First-principles data

PbAl₂ZrO₆ (space group P4/mmm) by GW (G₀W₀@PBEsol) => computed Eg 3.16 eV